| Formula | Space group | Method | Magnetic moment [μB per atom] |
|---|---|---|---|
| Al2Te4O11 | P2_1/c, no. 14 | r2SCAN+D4 | 0.00 |
| Y3CdN | Imma | r²SCAN | 0.00 |
| NaAg7Mg16Al8Te32 | I-42m, no. 121 | HSEsol | 0.00 |
| Bi3GaS6 | R3m, no. 160 | HSE06+D3 | 0.00 |
| Sn7SiO8(SO4)8 | P-1 | r2SCANh | 0.00 |
| La35YMo6O72 | P1, no. 1 | r²SCAN | 0.00 |
| Ni5O4(AsO4)2 | C2/m, no. 12 | r²SCAN | 0.00 |
| HfTi2N3 | C2/m, no. 12 | r²SCAN | 0.00 |
| InTaO4 | Pbcn | r²SCAN | 0.00 |
| Sc3Cu4Ge4 | Immm, no. 71 | r2SCAN+rVV10 | 0.00 |
| Bi8NiSi7O28 | P1, no. 1 | r²SCAN | 0.05 |
| Mg4Ti5MoO16 | P1, no. 1 | r²SCAN | 0.00 |